thallium chromium vanadium iodide TlCrVI₆ in P312, No. 149, (112̄0) face, 3.5 Å film by HSE06 hybrid DFT (remark: doubtful: it includes the strain energy of another functional's geometry) => E_surf 0.11 J/m²
lanthanum chromium fluoride LaCrF₆ in Fm3̄m, No. 225 by HSE06 hybrid DFT => volume 19.0 A^3/atom